Ti substituting for Pt (next to 10 Pt and 2 V) in VPt8 (I4/mmm) (1 in 24) was studied in PBEsol, where its D(E) averaged from about 0.4 eV below to about 0.4 eV above E_F equals 0.939 states/eV per atom, its degree of spin polarisation around E_F equals 4.50 %, its net magnetic moment of the simulation cell (spin only) equals 0.585 μB and its largest local spin magnetic moment μ_spin equals 0.286 μB.